DFT results

## substrate-free HfO₂ film with a thickness of 6 cation layers, cut parallel to the (100) plane of the polar Pca21 crystal, magnesium substituted for hafnium in the outermost cation layer, 1 Mg and 1 oxygen vacancy per 51 Å² (1×2) cell, bare surfaces, polar axis along c
r2SCAN+rVV10 results
remark: this method missed its lab check; the doped film is only metastable; the doped film is only metastable with the dopants in the middle; includes a rearrangement of a face with the dopants in the middle
Mg dopant segregation energy from the center of the film (negative favors segregation): -1.421 eV per Mg